Computed values

Within r2SCAN meta-GGA, AuZrPO<sub>5</sub> (space group C2/c, monoclinic) (using the AgZrPO<sub>5</sub> cell parameters) is found to have an electron band mass of 0.67 m_e.

In3GaV4O16 (space group C2) was studied in MS2, where its electron band mass equals 2.19 m_e.

Within rVV10, C<sub>20</sub>H<sub>16</sub> (space group P-1, triclinic) (at a pressure of 4.5 GPa) (remark: doubtful: the cell isn't fully relaxed) is found to have an electron band mass of 3.13 m_e.

Within r2SCAN meta-GGA, Y<sub>2</sub>SO<sub>6</sub> (space group I-42m, tetragonal) is found to have an electron band mass of 1.22 m_e.